Simulation summary

A Zr atom occupying a Mg lattice site (Zr_Mg) in calcium titanate-type magnesium aluminium oxide (1 out of 6) was studied in SCAN+rVV10, where its total spin moment ms of the cell equals 1.957 Bohr magnetons and its largest atomic spin magnetic moment equals 1.246 Bohr magnetons.

C7 Hf4 Zr3 (R3m) was studied in r²SCAN, where its DOS within ~0.4 eV of EF equals 0.133 states/eV per atom.

Within r²SCAN, Al2 Co3 Cu1(11-20) surface (P3m1) (6.5 Å thick layer) is found to have a calculated bandgap energy of 0.00 eV.

A Ti atom occupying a Hf lattice site (Ti_Hf) (next to 2 S and 4 Se) in a sheet of ordered Hf0.4Zr0.6S1.4Se0.6 (1 out of 4) was studied in HSE06, where its unit cell dimension a equals 3.685 angstrom, its b equals 31.84 angstrom, its thickness between the outermost atoms equals 3.275 angstrom, its ⟨dNN⟩ (dopant site, 6-fold coordination) equals 2.533 angstrom and its ΔA_atom/A_atom equals -1.103 %.

Within r²SCAN, a neutral Nb vacancy (site 1 of 3) in Nb5W2 (I4/mmm) (35-atom cell, W-rich) is found to have a formation energy E_f of 2.98 eV.

Within r²SCAN, At2 Cl2 Cs2 Sn1(100) surface (I4/mmm) (11.1 Å thick layer) is found to have an ionization energy of 5.04 eV.

Within r²SCAN, C2 Cs1 Pt1 Rb1(11-20) surface (P3m1) (5.5 Å thick layer) is found to have a calculated smallest direct gap of 1.209 eV.

Within r²SCAN, Sn substituting for Nb in TaNbC2 (P-6m2) (1 in 8) is found to have a unit cell dimension a of 3.699 angstrom, a c lattice constant of 4.464 angstrom, a ⟨dNN⟩ (dopant site, 5-fold coordination) of 2.201 angstrom and a volume change per atom of 0.983 %.